At the DFT (PBE) level, the (100) surface of TiFeB2 (Pmn21) (9.1 Å film) (remark: not the ground state) shows a magnetic moment per atom of 0.17 Bohr magnetons per atom.

At the DFT (LDA) level, the (11-20) surface of BaTlSiH (P3m1) (9.0 Å film) (remark: doubtful: it includes the strain energy of another functional's geometry) shows a specific surface energy of 0.81 J m-2.

At the PET-OMat-S (machine-learned potential) level, the (001) surface of TaAl12 (Im-3) (11.5 Å film) shows a specific surface energy of 1.11 J m-2.

According to DFT (PBE), the (100) surface of D0a MoNi3 (4.1 Å film) has a work function of 4.98 eV.

At the DFT (PBEsol) level, the (010) surface of GaAl3N4 (Cm) (7.8 Å film) shows an average distance from each atom to its closest neighbor of 1.851 Å, a film thickness (nucleus to nucleus) of 6.360 Å and a shortest interatomic contact of 1.790 Å.

According to PET-OMAD-S+D3(BJ) (machine-learned potential), the (11-20) surface of In5P4Sb (R3m) (6.4 Å film) has a specific surface energy of 0.87 J m-2.

At the SevenNet-0 (machine-learned potential) level, a neutral Ti monovacancy (V_{Ti}) (site 2 of 2) in Zr3Ti4N7 (C2/m) (42-atom cell, from the pure elements) shows an E_form of 3.39 eV.

According to DFT (PBEsol), the (001) surface of Ga2Al2SiO8 (C2/m) (22.3 Å film) has an electron affinity (EA) of 4.86 eV.

According to DFT (LDA), a sheet of HfSnSe4 has a computed E_gap of 0.00 eV.

According to DFT (PBEsol), Si-site B (B_{Si}) in β-Si3N4 (8.33% B) has a length of lattice vector a of 7.571 Å, a lattice parameter c of 2.884 Å, an average distance from the impurity site to the 4 nearest atoms of 1.606 Å and a relative change in volume per atom of -2.494 %.

According to DFT (r2SCAN), cubic AlAs has a length of lattice vector a of 5.677 Å, a D_calc of 3.700 g cm⁻³, an average distance from each atom to its closest neighbor of 2.458 Å and an average bond length from Al to its 4 closest atoms of 2.458 Å. In experiments on it, a = 5.66 Å (zincblende, 291 K) and the density is 3.7 g/cm³.

At the PBE0@PBE level, the (10-10) surface of wurtzite AlN (P63mc) (10.8 Å film) shows an electron affinity (EA) of 2.37 eV. When AlN (wurtzite, P63mc) is measured, the electron affinity is 1.9 eV (298 K).

According to CHGNet 0.3.0 (machine-learned potential), the (0001) surface of rh-In2O3 (4.9 Å film) has a specific surface energy of 0.77 J m-2.

According to DFT (LDA), a neutral Al-on-As antisite in Ti4AlC2As (P-6m2) (32-atom cell) has a N(E) within ~0.4 eV of E_F of 0.449 states/eV per atom.

According to DFT (PBEsol), In-site Pb (Pb_{In}) (site 2 of 2) in In3GaN4 (P-42m) (under +0.75% of biaxial strain in the (001) plane, 16.7% Pb) has a length of lattice vector a of 4.900 Å, a lattice parameter c of 4.899 Å, an average distance from the impurity site to the 4 nearest atoms of 2.231 Å and a relative change in volume per atom of 2.132 %.

At the PET-OMAD-S (machine-learned potential) level, NbMo2WSe8 (Pmm2) (remark: doubtful: it includes the strain energy of another functional's geometry) shows an E_f of -0.73 eV atom⁻¹.